First-principles data

r2SCAN on r2SCAN+rVV10 geometries run on amorphous HfO2 with 6.7 F per nm², C atom (bonded to 3 H and In, and to Hf of the surface) of intact adsorbed InMe3, coverage 0.84 per nm² (remark: one small patch, and a learned potential made the glass; the surface is metastable, as it has a lower form) finished: Bader charge of C (ground state) = -0.49 e, Bader charge of C (with the core hole, counting its charge) = -1.24 e, adsorbate's gain of Bader electrons with the core hole (which overstates the charge transfer) = 0.15
r2SCAN on r2SCAN+rVV10 geometries run on bare (111)-oriented aluminum surface, C atom (in C6H14N; bonded to 3 H and C; one of 4 alike) of the adsorbed product of the step SiH3(NiPr2) → SiH3* + NiPr2*, adsorption density 0.91 nm⁻² (remark: the product may have lower forms) finished: Bader charge of C (ground state) = -0.01 e, Bader charge of C (with the core hole, counting its charge) = -1.08 e, adsorbate's gain of Bader electrons with the core hole (which overstates the charge transfer) = 0.43, range of the initial-state C 1s shifts over the like atoms (highest less lowest) = 0.10 eV